PBEsol run on ordered Mg0.5Cd0.5C6 in P6/mmm, no. 191, pressure: 5 GPa (remark: doubtful) finished: density of electronic states g(E) within roughly 0.4 eV on either side of the Fermi level = 0.141 states/eV per atom
GFN1-xTB (tight binding) run on NbWMo2S8 in Pmm2, +4.5% shear strain between [100] and [001] finished: density of electronic states g(E) within roughly 0.4 eV on either side of the Fermi level = 0.361 states/eV per atom, elastic strain energy = 6.198 meV per atom, stress in shear = 2.584 GPa
PBE+D3(BJ) run on AlB5Sb6 in P-6m2, no. 187 (remark: doubtful) finished: density of electronic states g(E) within roughly 0.4 eV on either side of the Fermi level = 0.278 states/eV per atom
PBE run on W5MoN6 in P3m1, no. 156, under +1.12% shear between [0001] and [1-100] finished: density of electronic states g(E) within roughly 0.4 eV on either side of the Fermi level = 0.659 states/eV per atom
PBE run on TaVO4 in I41md finished: density of electronic states g(E) within roughly 0.4 eV on either side of the Fermi level = 0.308 states/eV per atom, spin polarisation in the vicinity of the Fermi level = 98.44 %, max. atomic spin moment ms = 2.062 Bohr magnetons
LDA run on Ni, collinear AFM, moments changing sign from one (001) plane to the next (remark: doubtful) finished: density of electronic states g(E) within roughly 0.4 eV on either side of the Fermi level = 2.052 states/eV per atom
LDA run on ordered Ta0.5Nb0.5C in Ama2, no. 40 finished: density of electronic states g(E) within roughly 0.4 eV on either side of the Fermi level = 0.744 states/eV per atom
r2SCAN+rVV10 run on NbW2MoS8 in P-6m2, no. 187 finished: density of electronic states g(E) within roughly 0.4 eV on either side of the Fermi level = 0.183 states/eV per atom
PBEsol run on jacobsite (MnFe2O4) finished: density of electronic states g(E) within roughly 0.4 eV on either side of the Fermi level = 0.480 states/eV per atom, spin polarisation in the vicinity of the Fermi level = -70.69 %, max. atomic spin moment ms = 3.671 Bohr magnetons [expt.: ordered moment = 4.6 μB (spinel, powder, for Mn, 4.2 K, mean over tetrahedral A site, about 81% Mn, rest Fe, neutron diffraction)]
r2SCAN run on TaTi2SnSe8 in P2/m, no. 10 (remark: doubtful) finished: density of electronic states g(E) within roughly 0.4 eV on either side of the Fermi level = 0.295 states/eV per atom
revTPSS run on Ta2NbCo9 in P-3m1, no. 164, pressure: 10 GPa finished: density of electronic states g(E) within roughly 0.4 eV on either side of the Fermi level = 0.882 states/eV per atom
LDA run on SnPd4Te5Se5 in P3m1, no. 156, under uniaxial strain of -0.75% in the [1-100] direction finished: density of electronic states g(E) within roughly 0.4 eV on either side of the Fermi level = 0.490 states/eV per atom
GFN1-xTB (tight binding) run on TiMoSSe3 in P3m1, no. 156, (0001) biaxial strain, ε∥ = -3%, ε⊥ = 0 (remark: doubtful: it relaxed to a cell whose proportions differ from the given one's by over 8%) finished: density of electronic states g(E) within roughly 0.4 eV on either side of the Fermi level = 0.443 states/eV per atom, elastic strain energy = 16.41 meV per atom, ⟨σ∥⟩ (tension positive) = -5.054 GPa
r2SCAN run on Sn2SiGe3 in Cm finished: density of electronic states g(E) within roughly 0.4 eV on either side of the Fermi level = 0.081 states/eV per atom
PBEsol run on Ta3AlC2 MAX phase, ε_biax = -1% in the (0001) plane finished: density of electronic states g(E) within roughly 0.4 eV on either side of the Fermi level = 0.173 states/eV per atom, elastic strain energy = 4.191 meV per atom, ⟨σ∥⟩ (tension positive) = -5.190 GPa
PBEsol run on Ni5Cu3Al4 in P3m1, no. 156, pressure: 5 GPa finished: density of electronic states g(E) within roughly 0.4 eV on either side of the Fermi level = 0.474 states/eV per atom
BLYP run on Ta4NbWCN5 in Pm, no. 6, under uniaxial strain of +1.5% in the [010] direction finished: density of electronic states g(E) within roughly 0.4 eV on either side of the Fermi level = 0.157 states/eV per atom
PBE run on CrTi2TaC4 in Cmmm, no. 65, under uniaxial strain of -2% in the [001] direction finished: density of electronic states g(E) within roughly 0.4 eV on either side of the Fermi level = 0.311 states/eV per atom, max. atomic spin moment ms = 1.456 Bohr magnetons, elastic strain energy = 6.453 meV per atom, σ_uniaxial (tensile > 0) = -9.808 GPa
PBE run on ordered Hf0.25Ti0.75Si2 in C222, no. 21, ε_biax = -1% in the (001) plane finished: density of electronic states g(E) within roughly 0.4 eV on either side of the Fermi level = 0.321 states/eV per atom
rev-vdW-DF2 run on MoReSn2S8 in Pmm2, no. 25, uniaxial ε_[001] = +1%, ε⊥ = 0 finished: density of electronic states g(E) within roughly 0.4 eV on either side of the Fermi level = 0.349 states/eV per atom, elastic strain energy = 0.731 meV per atom, σ_uniaxial (tensile > 0) = 1.209 GPa
PBEsol run on L10 CoPd, collinear AFM, moments changing sign from one (110) plane to the next finished: density of electronic states g(E) within roughly 0.4 eV on either side of the Fermi level = 2.250 states/eV per atom, max. atomic spin moment ms = 1.536 Bohr magnetons [expt.: CoPd (phase not stated): ordered moment = 1.97 μB (for Co, neutron diffraction)]
PBE+D3(BJ) run on La2Ag3Cu3Al4 in Amm2, +0.8% uniaxial strain along [010] finished: density of electronic states g(E) within roughly 0.4 eV on either side of the Fermi level = 0.437 states/eV per atom
LDA run on Ge7C in C2/m, no. 12 finished: density of electronic states g(E) within roughly 0.4 eV on either side of the Fermi level = 0.094 states/eV per atom
rev-vdW-DF2 run on B6N5P in Cm, no. 8, ε_biax = +1.6% in the (001) plane (remark: doubtful) finished: density of electronic states g(E) within roughly 0.4 eV on either side of the Fermi level = 0.077 states/eV per atom, elastic strain energy = 7.573 meV per atom